DFT results

thermal ALD of CoSi on Co/Si-terminated CoSi(100) using CoCl2, Si2Cl6 and H2 in sequence, doses: 10 Pa for 2 s then 100 Pa for 10 s then 100 Pa for 10 s, with 5 s purges by a mean-field microkinetic model on RPBE//rev-vdW-DF2 (worse than guessing on published processes) (remark: this model missed its lab check; growth from the precursor alone may be false; some by-products' volatility is assumed; self-limited growth, off the film's composition) -> net areal density of Co atoms added per cycle at 200 °C 3.7 atoms/nm², net areal density of Si atoms added per cycle at 200 °C 0.00 atoms/nm², net areal density of Co atoms added per cycle at 300 °C 3.2 atoms/nm², net areal density of Si atoms added per cycle at 300 °C 0.015 atoms/nm², net areal density of Co atoms added per cycle at 400 °C 0.93 atoms/nm², net areal density of Si atoms added per cycle at 400 °C 0.049 atoms/nm²
thermal ALD of CoSi2 on Si-terminated CoSi2(111) from Co(CO)3(NO), then SiH4, then H2, doses: 10 Pa for 2 s then 100 Pa for 10 s then 100 Pa for 10 s, with 5 s purges by a mean-field microkinetic model on RPBE//rev-vdW-DF2 (worse than guessing on published processes) (remark: this model missed its lab check; the model has no sink for the precursor's carbon, so any that stays limits growth; no growth of CoSi2; that may be false, as this functional puts deposition too far uphill; not yet steady) -> net areal density of Co atoms added per cycle at 100 °C 0.00 atoms/nm², net areal density of Si atoms added per cycle at 100 °C 0.00 atoms/nm²